Q: What does r2SCAN+rVV10 give for the etch step (*Si)2(*SiH)SiCl + HF(g) → (*Si)2SiClF + *SiH2 (HF breaking the Si-Si dimer bond) on hydrogen-passivated Si(100)-2×1 surface with one hydrogen atom on each dimer atom (1.18 nm² surface cell) (remark: not checked against measurements)?
A: The E$_{ads}$ of the reactant (negative if bound) is -0.36 eV and the reaction energy from separated reactants to product is -1.31 eV.

Q: What does HSE06-D3(BJ)//r2SCAN+rVV10 give for the etch step (*O)2SiF2 + CF3(g) → (*O)SiF2(CF3) + *O• (CF3• breaking the Si-O back bond, from the Si side) on amorphous SiO$_2$ with an areal fluorine density of 4.1 atoms/nm² (Si–F = 1.56/1.58 Å and Si–O = 1.60/1.61 Å for one Si of the site before scission of its 1.61 Å bond, 1.45 nm² supercell) (remark: not checked against measurements; one patch of a glass that a learned potential made; one site of one small amorphous model; the surface is metastable, as it has a lower form)?
A: The E$_{ads}$ of the reactant (negative if bound) is -0.10 eV, the reaction energy from separated reactants to product is 2.62 eV and the relative energy of the product at the best site found (separated reactants as zero) is 2.36 eV.

Q: What does RPBE//r2SCAN+rVV10 give for the reaction Hf(NMe2)4 → Hf(NMe2)3* + NMe2* (dissociative adsorption) on Mo(110) surface, no adsorbates or surface termination groups (1.12 nm² surface cell) (remark: not checked against measurements)?
A: The reactant adsorption energy (negative if bound) is -0.08 eV and the reaction energy relative to the separated reactants is -0.17 eV.

Q: What does rev-vdW-DF2//r2SCAN+rVV10 give for the reaction N-H* + ZrCl4 → N-ZrCl3* + HCl (first ligand exchange) on β-Si$_3$N$_4$(0001) terminated with 6.0 NH$_2$ and 6.0 NH groups per nm² (1.50 nm² surface cell) (remark: not checked against measurements; other bonds change too)?
A: The reactant adsorption energy (negative if bound) is -1.35 eV.

Task: estimate the rev-vdW-DF2//r2SCAN+rVV10 result for the reaction MoCl5 → MoCl4* + Cl* (dissociative adsorption) on clean monoclinic HfO$_2$($\bar{1}$11) (1.31 nm² surface cell) (remark: not checked against measurements).
Answer: reactant adsorption energy (negative if bound) -3.02 eV and reaction energy relative to the separated reactants -3.16 eV

Q: What does r2SCAN+rVV10 give for the reaction N-H* + SiH2Cl2 → N-SiH2Cl* + HCl (first ligand exchange) on AlN(10-10), with one NH2 on each top Al and one H on each top N (0.93 nm² cell) (remark: not checked against measurements)?
A: The reactant adsorption energy (negative if bound) is -1.03 eV, the energy of reaction between isolated reactants and isolated products is -0.01 eV, the E$_{rxn}$ at the most stable site found (separated products vs. separated reactants) is -0.17 eV, the reaction energy ΔE, separated reactants → adsorbed products (before desorption) is -0.48 eV and the ΔE$_{des}$ of the gaseous product is 0.47 eV.

Task: estimate the r2SCAN+rVV10 result for the reaction PH3(g) → PH2* + H* (dissociative adsorption) at the two atoms of one dimer (bare Ge and bare Ge) on clean Si(001)-2×1, with its top layer of Ge (2.36 nm² cell) (remark: not checked against measurements).
Answer: reactant adsorption energy (negative if bound) -1.08 eV and reaction energy relative to the separated reactants -1.60 eV

Q: What does HSE06-D3(BJ)//r2SCAN+rVV10 give for the reaction Ge2H6(g) → GeH3* + GeH3* (dissociative adsorption) at the two atoms of one dimer (bare Si and bare Si) on Si(001) 2×1 surface, H-terminated away from the reaction site, with one C atom immediately beneath the site (2.36 nm² surface cell) (remark: not checked against measurements)?
A: The reactant adsorption energy (negative if bound) is -0.74 eV and the reaction energy relative to the separated reactants is -2.93 eV.

Task: estimate the rev-vdW-DF2//r2SCAN+rVV10 result for the reaction B2H6 → H* + B2H5* (dissociative adsorption) on Cu(111) surface, no adsorbates or surface termination groups (0.88 nm² surface cell) (remark: not checked against measurements).
Answer: reactant adsorption energy (negative if bound) -0.11 eV, reaction energy relative to the separated reactants -0.23 eV and energy change from the separated reactants to the product, at the best site located -0.27 eV

Task: estimate the RPBE//r2SCAN+rVV10 result for the ligand transfer Cl* + Zn(C2H5)2 → C2H5* + ZnCl(C2H5), which hands C2H5 to a top Co atom (originally bonded to 5 Cl) on CoCl$_2$(10$\bar{1}$4) surface (1.49 nm² surface cell) (remark: not checked against measurements).
Answer: reactant adsorption energy before reaction (negative means binding) 0.36 eV and reaction energy ΔE = E(separated products) − E(separated reactants), lowest-energy surface structure found -0.04 eV

Task: estimate the rev-vdW-DF2//r2SCAN+rVV10 result for the reaction SiH2Cl2(g) → SiHCl2* + H* (dissociative adsorption) at the two atoms of one dimer (bare Ge and bare Ge) on Si$_{0.75}$Ge$_{0.25}$ (001) 2x1, clean, fully strained to Si, in-plane strain −1.0% (2.36 nm² surface cell) (remark: not checked against measurements; one random arrangement of the alloy).
Answer: reactant adsorption energy (negative if bound) -0.44 eV and reaction energy relative to the separated reactants -1.49 eV

Q: What does rev-vdW-DF2//r2SCAN+rVV10 give for the reaction H2S(g) → SH* + H* (dissociative adsorption; SH goes to the In atom and H to the P atom) at two bonded surface atoms (bare In and bare P) on bare (110) face of InP (1.47 nm² supercell) (remark: not checked against measurements)?
A: The E$_{ads}$ before reaction (negative = bound) is -0.81 eV and the reaction energy relative to the separated reactants is -1.04 eV.

Task: estimate the r2SCAN+rVV10 result for the reaction SiH2Cl2(g) → SiHCl2* + H* (dissociative adsorption; SiHCl2 goes to the Sn atom and H to the Si atom) at the two atoms of one dimer (bare Si and bare Sn) on clean Si(001)-2×1 (2.36 nm² cell) (remark: not checked against measurements).
Answer: reactant adsorption energy (negative if bound) -0.54 eV and energy change from the separated reactants to the product, at the best site located -1.79 eV

Q: What does ωB97M-V//r2SCAN+rVV10 give for the etch step HBr(g) → Br (on 1 Ti) + H (on 1 O) (HBr splitting its H-Br bond, starting over Ti and O) on hydroxylated anatase TiO$_2$ (001) surface, 4.7 terminal OH nm⁻² (1.28 nm² surface cell) (remark: not checked against measurements)?
A: The reactant adsorption energy before reaction (negative means binding) is -0.28 eV and the reaction energy from the separated reactants to the product is -0.49 eV.

Q: What does HSE06-D3(BJ)//r2SCAN+rVV10 give for the ligand transfer F* + BCl3 → Cl* + BFCl2, which hands Cl to a top Ga atom (originally bonded to 3 F and 2 O; already with 2 Cl in place of as many F) on surface-fluorinated β-Ga$_2$O$_3$(010), 11.6 F nm⁻² (1.37 nm² surface cell) (remark: not checked against measurements; the surface is metastable, as it has a lower form)?
A: The reactant adsorption energy before reaction (negative means binding) is -1.09 eV.

Q: What does rev-vdW-DF2//r2SCAN+rVV10 give for the etch step ClF3(g) → ClF2 (near the surface, with no covalent bond to it) + F (on 1 S), where the ClF2 is held as an anion (ClF3 breaking its Cl-F bond) on monolayer WS2 (1.39 nm² surface cell) (remark: not checked against measurements)?
A: The E$_{ads}$ of the reactant (negative if bound) is -0.40 eV and the reaction energy from separated reactants to product is -0.33 eV.

Q: What does r2SCAN+rVV10 give for the reaction In(CH3)3(g) + H* → In(CH3)2* + CH4(g) (exchange with a surface group; the molecule's C atom bonds to the surface group's H atom, and the rest of the molecule stays on the surface) at a surface N atom on H/GaN(000$\bar{1}$) (θ(H) = 3/4, in-plane cell area 1.05 nm²) (remark: not checked against measurements)?
A: The reactant adsorption energy (negative if bound) is -1.79 eV, the energy of reaction between isolated reactants and isolated products is -1.32 eV, the reaction energy ΔE, separated reactants → adsorbed products (before desorption) is -1.53 eV and the ΔE$_{des}$ of the gaseous product is 0.21 eV.

Q: What does r2SCAN+rVV10 give for the reaction BH3(g) → BH2* + H* (dissociative adsorption; BH2 goes to the Ge rest atom and H to the Ge adatom) at an adatom and the nearest rest atom (bare Ge and bare Ge) on clean (111) surface of germanium in its 2×2 adatom reconstruction (1.66 nm² surface cell) (remark: not checked against measurements)?
A: The reactant adsorption energy (negative if bound) is -1.26 eV.

Q: What does RPBE//r2SCAN+rVV10 give for the reaction OH* + MeSO3H → O3SMe* + H2O (surface group's replacement) on hydroxylated α-Al$_2$O$_3$(0001) with 15.3 bridging OH/nm² (1.37 nm² surface cell) (remark: not checked against measurements)?
A: The reactant adsorption energy (negative if bound) is -0.18 eV and the energy of reaction between isolated reactants and isolated products is 0.08 eV.

Q: What does rev-vdW-DF2//r2SCAN+rVV10 give for the etch step *Ru + *OH + HBr(g) → *Ru-Br + H2O(g) (HBr turning OH into H2O; once the site has reacted with 1 HBr) on Ru(0001), with a quarter layer of O in hcp hollows (2×2) (1.01 nm² surface cell) (remark: not checked against measurements; the reference surface relaxed to a lower form)?
A: The reactant adsorption energy before reaction (negative means binding) is -0.19 eV, the reaction energy ΔE = E(separated products) − E(separated reactants), best site found is -1.57 eV and the reaction energy before product desorption, relative to the separated reactants is -1.53 eV.

Q: What does HSE06-D3(BJ)//r2SCAN+rVV10 give for the reaction Al(CH3)3(g) → Al(CH3)2* + CH3* (dissociative adsorption; Al(CH3)2 goes to the As atom and CH3 to the Ga atom) at the two atoms of one dimer (bare Ga and bare As) on clean c(4×4)α-reconstructed GaAs(001) surface (dimer located midway along its block, lateral cell area 1.28 nm²) (remark: not checked against measurements)?
A: The reactant adsorption energy (negative if bound) is -1.11 eV and the reaction energy relative to the separated reactants is -1.48 eV.